Simulation summary

r2SCAN meta-GGA gives the AgCuZnSnTe4 (121) surface (space group I-4) a specific surface energy of 0.35 J/m².
r²SCAN+rVV10 gives the AgGaTeSe (20-1) surface (space group Cc) a specific surface energy of 0.43 J/m².
r2SCAN meta-GGA predicts that the Cu3AlS4 (111) surface (space group P-43m) has a specific surface energy of 0.64 J/m².
DFT (PBEsol) gives the ZrNiGe2 (113) surface (space group P4/nmm) (no spin) a specific surface energy of 1.66 J/m².
r²SCAN+rVV10 predicts that the (10-1) surface of SnC6P2H18Cl4 (space group P21/c) has a specific surface energy of 0.13 J/m².
r2SCAN meta-GGA gives the (051) surface of ZrBi2 (space group Pnnm) a specific surface energy of 0.72 J/m².
r2SCAN meta-GGA predicts that the WPt (001) surface (space group P4/mmm) has a specific surface energy of 2.69 J/m².
r2SCAN meta-GGA predicts that the (101) surface of Y5Sn4 (space group Pnma) has a specific surface energy of 1.00 J/m².
r²SCAN+U+rVV10 gives the AuScO2 (10-10) surface (space group P63/mmc) a specific surface energy of 1.07 J/m².
r²SCAN+rVV10 predicts that the NbRhSi (012) surface (space group Pnma) has a specific surface energy of 2.96 J/m².
r²SCAN+rVV10 predicts that the SmCo4Sn6 (110) surface (space group I-42m) has a specific surface energy of 1.27 J/m².
r2SCAN meta-GGA gives the (20-1) surface of SrAgO2 (space group C2/m) a specific surface energy of 0.77 J/m².
r2SCAN meta-GGA predicts that the La2HfO5 (001) surface (space group Pnma) has a specific surface energy of 1.00 J/m².
r2SCAN meta-GGA gives the (010) surface of Pb16AuZr12Ti3O48 (space group P1) a specific surface energy of 1.08 J/m².
r²SCAN+rVV10 gives the InGe6Te8 (0001) surface (space group R-3) a specific surface energy of 0.18 J/m².
r2SCAN meta-GGA gives the Ca3Au5 (21-31) surface (space group P-62m) a specific surface energy of 0.82 J/m².